DFT results

Task: estimate the optPBE-vdW result for an In dopant on a Ge site (site 1 of 6) in rhombohedral ordered Ge<sub>0.75</sub>Si<sub>0.25</sub> (R3m) (substituted fraction x = 1/24) (remark: doubtful).
Answer: net magnetic moment of the simulation cell (spin only) 0.393 μ_B and maximum local spin moment 0.039 μ_B

Q: What does r²SCAN+rVV10 give for a substitutional Cd impurity at the Co site in Ba2CoReO6 (Fm-3m, cubic) (1 in every 4 substituted) (remark: not the ground state)?
A: The net magnetic moment of the simulation cell (spin only) is 5 μ_B and the maximum local spin moment is 2.432 μ_B.